Simulation summary

We ran r2SCAN+rVV10 on GeBi2Te4 on CdI2 and found that its interface dipole (ID) is 0.059 eV.
When a Bi$_2$Te$_3$/PbI$_2$ van der Waals heterostructure is calculated with r2SCAN+rVV10, the interface dipole (ID) is 0.063 eV.